DFT-r2SCAN run on (110)-oriented NiSc surface (space group Pm-3m), 17.7 Å thick finished: average DOS within approximately ±0.2 eV of the Fermi level = 0.638 states/eV per atom
SOGGA11 run on Au7Rh (space group Fm-3m), Ag replacing Au (Ag_Au) (next to 12 Au), 1 in every 28 substituted (remark: doubtful: it includes the strain energy of another functional's geometry) finished: energy of substitution = -0.23 eV
DFT-PBEsol run on Cu2Ag3 (space group P4/mmm) finished: compression modulus = 134 GPa
DFT-r2SCAN run on RhBa2 (space group P4_2/mnm), neutral O interstitial (O_i), 24 atoms per supercell finished: average DOS within approximately ±0.4 eV of the Fermi level = 0.658 states/eV per atom
DFT-PBEsol run on In2AuNiPd (space group P3m1) finished: compression modulus = 128 GPa
PBEsol+DMFT run on W3NbS5Te3 (space group P3m1) finished: maximum long-time d-shell magnetic moment in the paramagnetic phase = 0.306 Bohr magnetons, largest instantaneous d-shell magnetic moment = 1.727 Bohr magnetons
DFT-r2SCAN run on Zr2SiGe (space group Pmc2_1) finished: average DOS within approximately ±0.4 eV of the Fermi level = 0.281 states/eV per atom
DFT (LDA) run on AuAg3 (space group C2/m), (010) surface, 8.6 Å film (remark: doubtful: it includes the strain energy of another functional's geometry) finished: surface energy = 1.60 J m-2
DFT-r2SCAN run on Mg4Ag2Cu (space group R-3m), neutral Ag vacancy, 28-atom cell finished: mean radial displacement of the defect's first coordination shell (positive outward) = -0.020 Å, maximum host-atom displacement Δr_max = 0.248 Å
DFT-r2SCAN run on Al2InAs3 (space group P3m1), P replacing As (P_As) (site 2 of 6), 1 in every 24 substituted finished: a-axis lattice constant = 4.095 Å, c = 20.27 Å, average bond length at the dopant site (4 nearest neighbors) = 2.471 Å, relative change in mean atomic volume = -0.458 %
SevenNet-0+D3(BJ) (machine-learned potential) run on Zn2Rb2OS2 (space group C2/m), neutral O vacancy (V_O), 28-atom supercell, elemental reference states finished: formation enthalpy = 4.14 eV
DFT-r2SCAN run on Cu4RuY5 (space group P4/mmm) finished: average DOS within approximately ±0.2 eV of the Fermi level = 0.603 states/eV per atom
r2SCAN+SOC run on SnGa5Sr3Ba2 (space group P-6m2), Sb replacing Sn (Sb_Sn), 1 in every 4 substituted (remark: doubtful: it includes the strain energy of another functional's geometry) finished: energy of substitution = -0.93 eV
MACE-MPA-0 (machine-learned potential) run on (100)-oriented Zn2AgBO4 surface (space group I-42m), 9.5 Å thick finished: surface energy = 1.15 J m-2
SevenNet-l3i5 (machine-learned potential) run on Cd4Si3GeP4As4 (space group P1) finished: V/N = 23.7 A^3/atom
HSE12 run on Ni4Pd4Rh (space group I4/mmm) finished: theoretical E_gap = 0.00 eV